Computed values

Crystal & Space group & System & Functional & Remark & Result \\
\hline
an O vacancy in amorphous Al-Sn-Zn oxide (Al:Sn:Zn = 1:2:4) & - & mean over sites & DD-PBE0 & a learned potential made the glass; not checked against measurements & lowest vacancy hopping barrier for a single hop in the +2 charge state 0.68 eV \\
OH-covered β-Ga2O3(010) (terminal hydroxyl density 5.8 nm⁻², bridging hydroxyl density 5.8 nm⁻²) & - & C atom (in C4H13N2OSn; bonded to 3 H and N; one of 4 alike) of the adsorbed product of the step O-Sn(NMe2)3* + H2O → O-Sn(NMe2)2(OH)* + HNMe2 (earlier: Sn(NMe2)4 binds at O-H and loses NMe2 as HNMe2), adsorption density 0.73 nm⁻² & HSE06 ΔSCF on r2SCAN+rVV10 geometries & its lab check passed, but had no case like this; the product may have lower forms & C 1s core-level binding energy (CLBE, from the surface's pre-adsorption vacuum level, aligned to one measured peak) 290.90 eV \\
an extra La atom in amorphous HfO2 & - & charge +3, mean over cells & PBEsol on r2SCAN geometries & not checked against measurements; a learned potential made the glass; a lower path may be missing & barrier for 10 Å migration out of its deepest site 5.28 eV \\
gas-phase protolysis Mo(CH2CHCH2)Cp(CO)2 + H2O2 → Mo(OOH)Cp(CO)2 + CH3CHCH2 & - & - & ωB97M-V//ωB97X-D3(BJ) & this method missed its lab check on transition metals' reaction enthalpies & molar reaction enthalpy ΔrH at T = 298 K 25.0 kJ mol⁻¹; free enthalpy of reaction ΔrG at 100 °C and 1 bar 15.8 kJ mol⁻¹; free enthalpy of reaction ΔrG at 200 °C and 1 bar 13.2 kJ mol⁻¹; free enthalpy of reaction ΔrG at 300 °C and 1 bar 10.5 kJ mol⁻¹; free enthalpy of reaction ΔrG at 400 °C and 1 bar 7.9 kJ mol⁻¹ \\
CaAg2 & Imma & - & r2SCAN + Boltzmann transport & this method missed its lab check & phonon-limited electron mean free path at 295 K along the a axis, calculated as ρλ divided by the phonon-limited resistivity 21.4 nm; phonon-limited electron mean free path at 295 K along the b axis, calculated as ρλ divided by the phonon-limited resistivity 18.5 nm; λc at 295 K, electron mean free path from (ρλ)_c/ρph,c 20.1 nm; current-weighted electron mean free path along the a axis at 295 K 22.3 nm; b-axis electron mean free path at 295 K (current-weighted average) 20.2 nm; current-weighted electron MFP along c at 295 K 20.6 nm \\
a Si dangling bond (backed by three Si) near the interface of Al2O3 on Si(001) & - & 0.9 Å into the Si from interface 1, the upper (001) face of Si against Al2O3, total charge 0, reaction: Si-H + NH3 → Si-NH2 + H2 & r2SCAN meta-GGA & one path at one site in one model; an end point may not be fully relaxed; the path dips below its start; not checked against measurements & initial-state energy EIS referenced to the isolated neutral passivated dangling bond and NH3(g) 0.73 eV \\
m-ZrO2 & - & titanium-on-zirconium substitution, spin-polarized, total moment 0 μB at charge state 0 and 1 μB at charge state -1 & r2SCAN meta-GGA & the host also self-traps holes; from an extrapolated curve; such barriers missed their lab check, and real ones can be far lower & hole capture barrier from Marcus theory (initial charge state -1) 1.83 eV \\
bixbyite Y2O3(111) with 1.5 O nm⁻² substituted by S, starting from the clean surface & - & reaction O(surface) + H2S(g) → S(surface) + H2O(g), cell area 1.94 nm² & HSE06//r2SCAN+rVV10 & not checked against measurements & avg. reaction energy, zero to current coverage -0.33 eV; average reaction energy from 0.5 per nm² to this coverage -0.29 eV \\
Ru(tmm) adsorbed on Al/Ru-terminated RuAl(110) & - & tmm: trimethylenemethane & rev-vdW-DF2 & - & nearest-neighbor distance from adsorbate Ru to surface Ru 2.32 angstrom; minimum bond length from adsorbed-species ruthenium to surface aluminum 2.47 angstrom; minimum bond length from adsorbed-species carbon to surface ruthenium 2.18 angstrom; minimum bond length from adsorbed-species hydrogen to surface ruthenium 1.95 angstrom; ruthenium–carbon bond length in the adsorbate 2.06 angstrom; longest carbon-carbon bond length in the adsorbate 1.51 angstrom \\
an O vacancy with added H near the interface of amorphous HfO2 on amorphous Al2O3 & - & 0.9 Å into the amorphous HfO2 from interface 1 & HSE06 hybrid DFT & one site in one model; a metastable level; the glass itself may hold the carrier; the passivant doesn't stay bonded at the defect; includes a wider rearrangement of the stack; this method missed its lab check & thermodynamic charge-state transition energy (+3/+2) measured from the valence band top of amorphous HfO2 4.97 eV \\
H-abstraction step of adsorbed Mo((CH3)3CN)2(N(CH3)2)2 on Mo(321) at an B areal density of 16.2 nm⁻², yielding Mo((CH3)3CN)2(CH3NCH2)(N(CH3)2)* and H* & - & A = 1.67 nm² & optB88-vdW//rev-vdW-DF2 & the same calculation in rev-vdW-DF2 missed its lab check on clean surfaces' barriers; the barrier may be far too high, as the path may not begin at the reactant's lowest pose; only an estimate, as no saddle converged; the clean surface's value is doubtful & transition-state destabilization relative to the clean surface, both energies referenced to the gas (positive = less stable) 1.43 eV \\
amorphous In-Ga-Zn oxide (In:Ga:Zn = 2:1:3) & - & O atom (bonded to 2 In and 2 Zn; 2.68 Å from the defect) at an O vacancy (charge +2; the missing O was bonded to 2 In and 2 Zn; nearest metals In at 2.4 Å, In at 2.4 Å, Zn at 2.6 Å, Zn at 3.4 Å and Zn at 3.5 Å) & r2SCAN meta-GGA & such values missed their lab check; a learned potential made the glass & ¹⁷O quadrupole coupling C_Q (eQV_zz/h) -1.63 MHz; η (EFG) 0.80 \\